We ran r2SCAN+rVV10 on ZrO2:(Ca,Ta) in the polar Pca2₁ phase, on 6.25% and 12.5% of cation sites respectively (stress-free, one quasi-random Zr26Ta4Ca2O64 cell) and found that its Z*(Ta), mean is 6.26 e, its Z*(Zr), mean is 5.39 e, its Z*(Ca), mean is 2.57 e and its Z*(O), mean is -2.66 e.